* an O vacancy with added N near the interface of Al2O3 on cation-terminated In0.5Ga0.5As(001), 0.1 Å into the In0.5Ga0.5As from interface 1, the upper cation-terminated (001) face of In0.5Ga0.5As against Al2O3: HISS (remark: one site in one model; shallow levels aren't counted; includes a wider rearrangement of the stack) charge state with minimum formation energy at the In$_{0.5}$Ga$_{0.5}$As VBM 1 e, q (E$_F$ at In$_{0.5}$Ga$_{0.5}$As CBM) -1 e